First-principles data

Ge3HfO8 (space group C2/m); PET-OMAD-S (machine-learned potential); shear modulus (VRH average): 117.5 GPa; VRH Young's modulus: 299.7 GPa; Poisson's ratio ν_H in the Hill approximation: 0.275; polycrystalline longitudinal sound velocity: 7.275 km s⁻¹; polycrystalline transverse sound velocity: 4.052 km s⁻¹; Debye temperature derived from elastic moduli: 620.7 K
trigonal Ge1 Sb4 Se7 (space group P-3m1); DFT-LDA; shear modulus (VRH average): 33.64 GPa; VRH Young's modulus: 82.86 GPa; single-crystal elastic constant C11: 109.9 GPa; single-crystal elastic constant C12: 28.17 GPa; single-crystal elastic constant C13: 32.77 GPa; single-crystal elastic constant C33: 66.40 GPa
orthorhombic Ge1 Ir1 Ni1 Si1 (space group Pmn21); PET-OMat-S (machine-learned potential); shear modulus (VRH average): 70.33 GPa; VRH Young's modulus: 184.7 GPa; Poisson's ratio ν_H in the Hill approximation: 0.313; polycrystalline longitudinal sound velocity: 5.024 km s⁻¹; polycrystalline transverse sound velocity: 2.623 km s⁻¹; Debye temperature derived from elastic moduli: 360.1 K
Ti3CN2 (space group Cm); PET-OMAD-S (machine-learned potential); shear modulus (VRH average): 105.7 GPa; VRH Young's modulus: 276.8 GPa; Poisson's ratio ν_H in the Hill approximation: 0.309; polycrystalline longitudinal sound velocity: 8.571 km s⁻¹; polycrystalline transverse sound velocity: 4.507 km s⁻¹; Debye temperature derived from elastic moduli: 702.1 K